Calculated properties

GGA-PBEsol predicts that a neutral O vacancy (next to 2 Nb) in tetragonal K₂TaNbO₆ (No. 123) (30-site supercell) (remark: doubtful) has a net spin moment of the cell of 0.409 μB and a largest spin moment on one atom of 0.117 μB.